Calculated properties

crystal, space group, theory, average energy of a set of vacancies [eV]
Sr2Rh3Zn, #166, DFT (r2SCAN), 1.26
BaZnBi2, #139, DFT (r2SCAN), 0.86
Sc3RhSi3, #62, DFT (r2SCAN), 2.09
SrPd2Al9, #141, DFT (r2SCAN), 0.39
CaAg5In7, #44, DFT (r2SCAN), 0.17
pentaniobium trisilicide (Nb5Si3), #140, DFT (r2SCAN), 2.21
barium monosilicide (BaSi), #63, DFT (r2SCAN), 1.28
Ta3Ge, P42/n, DFT (r2SCAN), 2.45
Zr2Ta4Al7, R-3m, DFT (r2SCAN), 1.72
C40 TaSi2, P6422, DFT (r2SCAN), 2.05
PrFeSi, #129, DFT (r2SCAN), 1.74
Y3Si5, Fdd2, DFT (r2SCAN), 1.17
NiGaAl, #216, DFT-PBEsol, 1.76
LaCuZn, #189, DFT (r2SCAN), 0.49
Sr2Ag3Sn, Pmc21, DFT (r2SCAN), 1.06
CrRh5, #65, DFT (r2SCAN), 2.04